infinite-layer SrCuO2 [P4/mmm], Ba substituting for Sr, 1 in 8 by optB88-vdW -> mean density of states in a window of roughly ±0.4 eV centred on E_F 0.215 states/eV per atom
hexagonal PdAg [P-6m2, #187], (11-20) face, 7.0 Å thick film by PET-MAD-S 1.6 (machine-learned potential) -> specific surface energy 1.42 J/m^2
triclinic Al3NPAs [P1, #1], point defect C_P (site 2 of 2), 1 of 8 replaced by r²SCAN+SOC (remark: doubtful: it includes the strain energy of another functional's geometry) -> substitutional energy 1.35 eV
orthorhombic BaV2O6 [C222, #21] by r²SCAN -> calculated largest energy gap near the Fermi level 3.056 eV, calculated HOMO-LUMO energy gap ΔE_HL 3.056 eV
monoclinic RuAg2Zn5 [C2/m, #12], point defect Cu_Zn (next to 4 Ru and 8 Zn), 1 of 20 replaced by vdW-DF-cx (remark: doubtful: it includes the strain energy of another functional's geometry) -> substitutional energy 0.07 eV
orthorhombic Ti2N2S [Cmc21, #36] by PBEsol -> static ε_r 15.1
trigonal TiNi2Si6 [P-3m1, #164], point defect Va_Si[0] (next to 1 Ni, 3 Si and 3 Ti), 36-atom supercell, elemental reference states by HSE06 (remark: doubtful: it includes the strain energy of another functional's geometry) -> formation enthalpy 1.16 eV
orthorhombic LaFePtB2 [F222, #22] by HSEsol (remark: doubtful: the average over energy may be far from the value at the Fermi level itself, and can even change the other way) -> mean density of states in a window of roughly ±0.4 eV centred on E_F 0.272 states/eV per atom